Within HSE06 ΔSCF on r2SCAN+rVV10 geometries, an F atom (bonded to Si, and to Hf of the surface) of intact adsorbed SiMe3F on amorphous HfO₂ surface with OH at an areal density of 6.7 nm⁻² (coverage = 0.84/nm2) (remark: its lab check passed, but had no case like this; one small patch, and a learned potential made the glass) is found to have a F 1s core ionization energy (relative to the vacuum level of the surface with no adsorbate, calibrated using one experimental peak) of 691.52 eV.